{"compound": "CeSiO4", "space_group": "I41/amd", "system": "(110) surface, 9.9 Å film", "method": "r2SCAN", "surface energy γ [J/m2]": 1.06}